Simulation summary

| crystal | case | theory | remark | film energy relative to the polar orthorhombic phase (Pca2_1) film [meV per formula unit] |
|---|---|---|---|---|
| polar Pca2₁ orthorhombic HfO2 | clamped to the polar phase's (111) plane at +2% biaxial strain, in its own lowest orientation | HSE06 on r2SCAN+rVV10 geometries | not checked against measurements | 0.0 |